1. RuAl₂ (I4/mmm): PBEsol + Boltzmann transport with electron-phonon scattering (remark: the same calculation in r2SCAN missed its lab check on Hall coefficients for a constant mean free path; its Fermi surface is small, so slight doping could change this greatly; it has a gap, or nearly one, in some functional, so may be no metal) ordinary weak-field Hall coefficient at 295 K (negative if electron-like) (field along a) 330 ×10⁻¹⁰ m³/C, ordinary weak-field Hall coefficient at 295 K (negative if electron-like) (field along c) 272 ×10⁻¹⁰ m³/C, ordinary weak-field Hall coefficient at 295 K (negative if electron-like) (averaged over directions) 311 ×10⁻¹⁰ m³/C, phonon-limited Hall mobility at 295 K (from the means over directions) 760 cm²/(V s)
2. wurtzite GaN (P63mc), Al on Ga's site next to a vacancy of Ga, charge 0, spin 3/2, about Cs symmetry, nucleus: Ga with 4 N at 1.93 to 1.95 Å, 1.93 Å from the atom with the most spin, mean of 2 alike: PBEsol on HSE06 geometries (remark: the isotropic part lacks core polarization) isotropic ⁶⁹Ga hyperfine coupling a -26.2 MHz, axial ⁶⁹Ga hyperfine coupling b (A∥ = a + 2b) 1.10 MHz
3. amorphous InGaZnO4 (cooled at 270 K/ps), In atom (bonded to 6 O; 2.74 Å from the defect) at interstitial H (charge +1; as a hydroxyl; nearest metals Ga at 2.4 Å, Zn at 2.6 Å, Ga at 2.6 Å, In at 2.7 Å and In at 2.7 Å): r2SCAN (remark: not checked against measurements; a learned potential made the glass; without the cell's charged background, about 0.2 eV higher per unit of positive charge; with the core hole its sign may differ) initial-state In 1s binding-energy shift (relative to its element's mean in the defect-free film) 0.12 eV, initial-state In 1s binding-energy shift (relative to the same atom without the defect) 0.04 eV
4. Hg substituting for Al at the Σ5 (210)[001] symmetric tilt grain boundary in fcc Al, one Hg atom per 0.18 nm² of boundary, pulled along its normal at 0 K with the lateral lattice held, 32-site bicrystal 4.0 Å across at its narrowest with boundaries 15 Å apart, strain counted from the clean bicrystal's length, tension positive: PBEsol (remark: not fully relaxed) normal stress (at 18% strain) 5.0 GPa
5. In-Ga-O in the amorphous phase (In:Ga at. ratio 1:5), metal with the most spin at interstitial H (charge 0; with a neutral H atom or a hole on O): r2SCAN (remark: not checked against measurements; a learned potential made the glass; this method's Ga and In couplings were 30 to 70% too small in two measured radicals; the isotropic part lacks core polarization; such forms are almost never the stable ones; most sites aren't minima in HSE06) isotropic ⁶⁹Ga hyperfine coupling (mean over 5 sites where that is Ga) -90.0 MHz, isotropic ⁶⁹Ga hyperfine coupling (lowest of 5 sites where that is Ga) -132 MHz, isotropic ⁶⁹Ga hyperfine coupling (highest of 5 sites where that is Ga) 17.0 MHz, scatter (1σ) of the isotropic ⁶⁹Ga hyperfine coupling (over 5 sites where that is Ga) 62.0 MHz
6. hydrogenated amorphous silicon carbon nitride (SiCN:H) with 21 at.% H (model composition Si₄₆N₃₂C₂₆H₂₈), reaction Si-H + H2O → Si-OH + H2 of one molecule with one Si-H bond, at one 1.49 Å bond picked as typical, with the attacked Si bonded to 1 H, 1 N and 2 C, and the leaving H to 1 Si, in the product: r2SCAN+rVV10 (remark: the glass is a bond-switching model; other bonds change too) Bader charge of the attacked Si 2.94 e, Bader charge of the molecule's O -1.40 e
7. aqueous C6H21N4³⁺, singlet, protonated at amine N ×3; ligand, in any protonation state: triethylenetetramine: B3LYP-D4/C-PCM with no outer waters highest harmonic wavenumber 3504 cm-1
8. amorphous MoO₃ with an OH density of 4.1 nm⁻², as a model of native Mo oxide, reaction O-H* + MoCl5 → O-MoCl4* + HCl (with that O pulled off the surface), 1.46 nm² surface unit cell, gas-phase pressure of 10 Pa: transition-state theory on optB88-vdW//r2SCAN+rVV10 (remark: r2SCAN+rVV10 missed its lab check on sticking probabilities; an upper limit; from a constrained structure, not a true saddle; one patch of a glass that a learned potential made; with estimated vibrations) Arrhenius activation energy of the reaction from the adsorbed state (250 °C) 0.77 eV, log10 of the rate constant of the reaction from the adsorbed state in s⁻¹ (250 °C) 5.5, log10 of the reaction probability per collision (250 °C) -1.4
9. polar orthorhombic (Pca21) HfO2 with C on 3.12% of the cation sites, stress-free, one quasi-random Hf31CO64 cell, single domain, axis 1 the long one and 3 along the polarization as counted from fluorite: PBEsol (remark: not checked against measurements) elastic constant C11 370 GPa, elastic constant C22 376 GPa, elastic constant C33 381 GPa, elastic constant C23 127 GPa, elastic constant C13 116 GPa, elastic constant C12 141 GPa
10. low quartz (SiO₂), substitutional Mg on the Si site (Mg_Si), global-minimum configuration found for each charge state: HSE06 (remark: the supercell may bias an open shell's anisotropy; not checked against measurements) slope of the formation energy with tensile biaxial strain in the (001) plane (charge -1, Fermi level at the valence band top) -82 meV/%, slope of the formation energy with tensile strain under uniaxial stress along [100] (charge -1, Fermi level at the valence band top, minimum over orientations) -58 meV/%, slope of the formation energy with tensile strain under uniaxial stress along [100] (charge -1, Fermi level at the valence band top, maximum over orientations) -5 meV/%
11. the hcp Ru(0001) / L12 Ni3Si(111) junction, listed from the bottom up, matched at 13:4 surface cells, strained by up to 0.2%, each crystal's close-packed rows turned from the last one's by 14°: PBEsol + Landauer transport (remark: the same calculation in r2SCAN missed its lab check on sharp joins of pure metals; an idealized interface) specific resistance 3.96 fΩ m², mean electron reflection probability (incident from the lower Ru) 89.9 %, mean electron reflection probability (incident from the upper Ni3Si) 43.1 %, Landauer conductance per area 0.1681 ×10¹⁵ S/m²
12. Si₀.₅Ge₀.₅(100) with Si–OH and Ge–H on every dimer, alternating sides along the dimer row, O atom (in Cl2HMoO2; bonded to Mo, and to Si and Ge of the surface) of reacted MoO2Cl2 (split into Cl2MoO (on Ge and H) and O (on Ge and Si)), surface concentration Γ = 0.82 nm⁻²: PBEsol ΔSCF on r2SCAN+rVV10 geometries (remark: not checked against measurements; one random arrangement of the alloy; other products may be lower) core-level O 1s binding-energy shift (relative to O bonded to Mo in gaseous MoO2Cl2) -2.67 eV
13. gas-phase ion-pair formation e⁻ + GeCl2(py) → GeCl2⁻ + pyridine⁺ + e⁻, py: pyridine: r2SCAN-D4//ωB97X-D3(BJ) (remark: not checked against measurements) thermochemical threshold energy at 0 K 8.32 eV
14. aqueous conversion of [Cu(NH3)(H2O)2]⁺ (distorted T-shaped, singlet) to [Cu(NH3)(H2O)]⁺ (linear, singlet), water in the balanced reaction taken as liquid: PBE0-D3(BJ)/SMD//B3LYP-D4 with no outer waters (remark: not checked against measurements) standard Gibbs energy change at 25 °C -3.7 kJ/mol
15. adsorbed C₂H₄ on Sc–Si-terminated ScSi(010) (lattice constants ordered c < a < b): r2SCAN+rVV10//rev-vdW-DF2 (remark: the same calculation in rev-vdW-DF2 missed its lab check) adsorption energy (negative if bound) -1.02 eV, formation energy (against CH4(g) and H2(g)) 1.60 eV
16. the gas-phase ligand exchange TiI4 + SiH2Cl2 → TiClI3 + SiH2ClI: ωB97M-V//ωB97X-D3(BJ) (remark: not checked against measurements) reaction enthalpy at 298 K 4.8 kJ/mol, Gibbs energy of reaction at 100 °C and 1 bar -4.5 kJ/mol, Gibbs energy of reaction at 200 °C and 1 bar -7.3 kJ/mol, Gibbs energy of reaction at 300 °C and 1 bar -10.2 kJ/mol, Gibbs energy of reaction at 400 °C and 1 bar -13.2 kJ/mol